When NbVB2 (space group Amm2) is calculated with PBEsol, the B_0 is 279 GPa.
We ran DD-RSH-CAM on Mg₆GeO₈ (space group Fm3̄m, cubic) and found that its theoretical band gap is 8.4 eV.
We ran LDA+SOC on NH4At (space group Imm2) (+2% biaxial strain in the (001) plane, other dimensions held) and found that its theoretical lowest direct band-gap energy E_dir is 1.935 eV.
In experiments on CsPbBr3 (Pnma), a = 5.874 Å (perovskite, on the paper's own axes) and the density is 4.87 g/cm³ (orthorhombic, 300 K). We ran r²SCAN on orthorhombic CsPbBr₃ and found that its lattice parameter a is 9.850 angstrom, its b-axis length is 4.612 angstrom, its c-axis length is 16.94 angstrom, its mass density is 5.005 g cm⁻³, its mean nearest-neighbour distance is 3.116 angstrom and its shortest Br–X distance (X in the first shell) is 2.864 angstrom.
When Sc2C (space group P-3m1) (-0.5% biaxial strain in the (0001) plane) is calculated with PET-OMat-S (machine-learned potential), the wavenumber of the lowest-lying optical phonon at the Brillouin zone centre (negative if imaginary) is 198.8 1/cm.
When SrZn₂Ag₃ (space group P6/mmm, hexagonal) is calculated with SCAN (remark: doubtful: it includes the strain energy of another functional's geometry), the formation energy per atom is -0.2 eV atom⁻¹.
When PtZn (space group P4/nmm, tetragonal) is calculated with r²SCAN, the product of resistivity and electron mean free path in the ab plane is 8.188 10⁻¹⁶ Ω m² and the product of resistivity and electron mean free path along the c direction is 17.29 10⁻¹⁶ Ω m².
We ran HSE06 on Ca₃Ta₂O₈ (space group C2/m, monoclinic) and found that its theoretical lowest direct band-gap energy E_dir is 5.952 eV.
We ran r²SCAN on Cu₂InGaTe₂Se₂ (space group P1, triclinic) and found that its wavenumber of the lowest-lying optical phonon at the Brillouin zone centre (negative if imaginary) is 58.21 1/cm.
We ran AK13 on CaTlO₆I (space group P312, trigonal) and found that its conduction-band effective mass is 0.71 m₀.
When Zr₄V₄SiGe₃ (space group I4mm, tetragonal) is calculated with r²SCAN, the mass density is 6.745 g cm⁻³, the mean nearest-neighbour distance is 2.627 angstrom, the lattice parameter a is 5.241 angstrom, the c-axis length is 14.61 angstrom and the mean V-site bond distance (CN = 8) is 2.600 angstrom.
We ran PBEsol on TaNbN₂ (space group Cmc2₁, orthorhombic) and found that its formation energy per atom is -1.4 eV atom⁻¹.
When Li₅InO₄ (space group P2/m, monoclinic) is calculated with TPSS, the formation energy per atom is -1.8 eV atom⁻¹.
When HfRu₂B₂ (space group I4/mmm, tetragonal) (at 8 GPa) is calculated with r²SCAN, the lattice parameter a is 3.694 angstrom, the c-axis length is 8.553 angstrom, the mass density is 11.44 g cm⁻³, the mean nearest-neighbour distance is 2.173 angstrom, the shortest Hf–X distance (X in the first shell) is 2.768 angstrom and the maximum first-shell bond length around hafnium is 2.826 angstrom.
We ran mBEEF on SrHgIn2Ge (space group I4mm) (-0.8% biaxial strain in the (110) plane) and found that its strain energy is 0.872 meV per atom and its mean in-plane stress σ_∥ (positive = tensile) is -0.501 GPa.
We ran PBEsol on Ga2Te5 (space group I4/m) (+2.25% uniaxial strain along [100]) (remark: without LO-TO splitting) and found that its highest optical phonon frequency at Γ is 231 1/cm.
We ran PBEsol on Mg2AlBiO6 (space group R3) and found that its formation energy per atom is -2.2 eV atom⁻¹.
We ran r²SCAN on Co₄CuAgAl₄ (space group Pm, monoclinic) and found that its net magnetic moment μ is 0.6 μB per atom.
When RhP (space group Cmcm, orthorhombic) is calculated with rev-vdW-DF2, the D(E) averaged from about 0.2 eV below to about 0.2 eV above E_F is 0.586 states/eV per atom and the mean magnitude of the group velocity on the Fermi surface is 3.684 10⁵ m/s.
We ran HSE06 on Y₃SeS₂F₃ (space group R32, rhombohedral) and found that its theoretical band gap is 2.6 eV.
We ran MACE-MPA-0 (machine-learned potential) on Heusler MnPd₂Ge (space group Fm3̄m, cubic) and found that its wavenumber of the lowest-lying optical phonon at the Brillouin zone centre (negative if imaginary) is 104.7 1/cm.
When AgZn₂InO₄ (space group I4̄2m, tetragonal) is calculated with SevenNet-0 (machine-learned potential), the wavenumber of the lowest-lying optical phonon at the Brillouin zone centre (negative if imaginary) is 55.20 1/cm.
When W₄Pt (space group R3̄m, rhombohedral) is calculated with r²SCAN, the product of resistivity and electron mean free path along the c direction is 7.586 10⁻¹⁶ Ω m².
When In₃Ga₂AlP₆ (space group P3m1, trigonal) is calculated with PBEsol, the formation energy per atom is -0.3 eV atom⁻¹.
We ran HSE06 on layered hexagonal MgMoN₂ and found that its theoretical band gap is 1.3 eV.
When Ti₂FeIr₂PdAl₂ (space group P4̄m2, tetragonal) (+2% biaxial strain in the (001) plane) is calculated with SevenNet-l3i5 (machine-learned potential), the V/N is 14 Å^3/atom.
When Pt₃Au₂ (space group R3̄m, rhombohedral) (+4.5% shear strain between [11-20] and [0001]) is calculated with PBEsol (remark: without LO-TO splitting), the highest optical phonon frequency at Γ is 176 1/cm.
When YVO4 (I41/amd) is measured, the optical gap is 4.0 eV (approximate absorption edge). We ran HSE06 on YVO₄ (space group P4/nbm, tetragonal) and found that its theoretical band gap is 3.7 eV.
We ran PBEsol on TaNi₄Ga (space group F4̄3m, cubic) and found that its wavenumber of the lowest-lying optical phonon at the Brillouin zone centre (negative if imaginary) is -90.24 1/cm.
We ran evGW0@r2SCAN on ZrRu₂Si (space group Fm3̄m, cubic) (-2% uniaxial strain along [001]) and found that its theoretical lowest direct band-gap energy E_dir is 0.853 eV.
When Hf₂Pd₃Pt₃ (space group Fmmm, orthorhombic) is calculated with PBEsol, the B_0 is 231 GPa.
We ran HSE06 on ScInAl₂O₆ (space group P3̄m1, trigonal) and found that its theoretical band gap is 4.7 eV.